ScCo₂Zn in Fm-3m, cubic; DFT-r2SCAN; bulk modulus B 105 GPa
Ni6As in R-3; DFT-PBE; bulk modulus B 185 GPa
Ru₅Si₃ in Pbam, orthorhombic; DFT-r2SCAN; bulk modulus B 268 GPa
HoScS₂ in R-3m, rhombohedral; DFT-PBE; bulk modulus B 99 GPa
CsPbBr₂Cl in Pnma, orthorhombic; r²SCAN+rVV10; bulk modulus B 23 GPa
TiPdGe in P-62m; DFT-r2SCAN; bulk modulus B 163 GPa
Ti₂Be₃Ga in R-3m, rhombohedral; DFT-r2SCAN; bulk modulus B 132 GPa
CdP₈Te in Pc, monoclinic; r²SCAN+rVV10; bulk modulus B 28 GPa